Calculated properties

Formula	Space group	Case	Method	Remark	Result
BaSrAlTaO6	F-43m	-	PET-OMAD-S (machine-learned potential)	-	Voigt–Reuss–Hill shear modulus 104.0 GPa; VRH-averaged elastic modulus E 259.6 GPa; maximum zone-centre vibrational frequency of the computational cell 806.4 cm⁻¹; Poisson's ratio (Voigt–Reuss–Hill average) 0.249; polycrystalline longitudinal sound velocity 6.560 km s⁻¹; v_t (polycrystal) 3.794 km s⁻¹
Y4ZnSi3 (yttrium zinc silicide)	P4/mmm	at the lattice parameters of Y4ZnGa3	HISS	-	DOS near E_F (about ±0.2 eV) 0.635 states/eV per atom
Cu2CdO4 (copper cadmium oxide)	I4_1/amd	-	HSE	-	computed energy band gap 2.42 eV
Ca2ScS3 (calcium scandium sulfide)	P-3m1	-	r²SCAN	-	computed energy band gap 0.00 eV
IrRh3P4S4	R3	-	DFT-LDA	doubtful: it includes the strain energy of another functional's geometry	excess enthalpy over a mechanical mixture of P213 IrPS and P213 RhPS -0.377 meV/atom
Cs2RbKH4	P4/mmm	-	HSE	-	v_t (polycrystal) 1.696 km s⁻¹; θ_D^el 180.6 K
Rb3NbSe4	I-43m	-	HSE	-	computed lowest direct bandgap 2.704 eV; harmonic average of the effective mass of holes over crystal directions 1.244 mₑ
Ta2WSiC4	P3m1	under biaxial strain of +0.8% in the (0001) plane	MACE-MPA-0 (machine-learned potential)	-	lowest zone-center optical phonon frequency (negative if imaginary) 51.64 cm⁻¹
GaAl4As5 (gallium aluminum arsenide)	I-4m2	-	HLE16	-	effective mass of electrons 0.12 mₑ
Ca4AsSbO	I4mm	-	DFT-LDA	doubtful	total (electronic + ionic) dielectric constant 20.7
Ir2O3 (iridium oxide)	R-3c	-	HSE	-	computed lowest direct bandgap 2.804 eV; harmonic average of the effective mass of holes over crystal directions 3.656 mₑ
SnPtGe (tin platinum germanide)	F-43m	-	DFT-LDA	-	DOS near E_F (about ±0.2 eV) 0.403 states/eV per atom; ⟨v_F⟩ 7.778 10⁵ m/s; Voigt–Reuss–Hill shear modulus 17.51 GPa; VRH-averaged elastic modulus E 50.18 GPa; elastic constant C11 157.9 GPa; elastic constant C12 107.5 GPa
intermetallic BaIrCuZn	R3m	-	DFT-LDA	-	DOS near E_F (about ±0.2 eV) 0.490 states/eV per atom; ⟨v_F⟩ 4.518 10⁵ m/s
AgCuCdGeSeS3	P1	-	r²SCAN	-	ρ_calc 5.000 g/cm^3; avg. NN distance r_NN 2.344 angstrom; lattice parameter a 5.654 angstrom; b 5.697 angstrom; cell length c 6.752 angstrom; average distance between Se and its 4 nearest neighbours 2.535 angstrom
GeSiC	Imm2	uniaxially strained by -1.5% along [100]	GFN1-xTB (tight binding)	without LO-TO splitting	highest-frequency Γ mode without LO–TO splitting 582 cm⁻¹
Zr2Mg	I4/mmm	on the lattice of Zr2Cd	r²SCAN	-	avg. NN distance r_NN 3.094 angstrom; average nearest-neighbor distance at the 12-coordinate Mg site 3.190 angstrom